{"compound": "cluster of 5 W atoms on adsorbate-free Si(100) in the p(2×2) buckled-dimer reconstruction", "system": "minimum-energy piled-up or vertical arrangement", "method": "r2SCAN+rVV10", "remark": "an atom lies within the surface", "minimum W–W distance within the cluster [Å]": 2.43, "closest contact with a surface Si atom [Å]": 2.47, "total Bader charge of the cluster [e]": 1.22, "ms of the cluster (Hirshfeld, net) [μ_B]": 0.3, "cluster adhesion energy referenced to the unrelaxed gas-phase cluster in its supported shape (positive means bound) [eV]": 14.25}